* electron ionization of gaseous Rh(SiH<sub>3</sub>)(CO)<sub>4</sub> with neutral loss of Rh(SiH<sub>3</sub>)(CO)<sub>3</sub> to leave CO⁺ and 2 free electrons: PBE0-D3(BJ)//ωB97X-D3(BJ) (remark: not checked against measurements) thermochemical threshold energy at 0 K 14.83 eV
* gas-phase reaction Hf(CH3O)(MeCp)2(CH3) + Si(NH2)4 → Hf(NHSi(NH2)3)(CH3O)(MeCp)2 + CH4, second reactant: a molecular model of an amino group; surface modeled: silicon nitride: r2SCAN-D4//ωB97X-D3(BJ) (remark: not checked against measurements) reaction enthalpy at 298 K -103.3 kJ/mol